DFT results

When Al substituting for Si at the coincidence interface of tetragonal MoSi2(110) with Ti-terminated TiN(111) (substituting on the most open Si site, one solute atom per 0.71 nm², matched at 4:9 surface cells, rotated by 0.1°, TiN strained by 0.9% and 0.6%) is calculated with DFT (r2SCAN) (remark: not checked against measurements; an idealized interface, with no sites tried inside the TiN), the solute binding energy relative to a substitutional site in bulk MoSi2, negative if bound is 0.06 eV.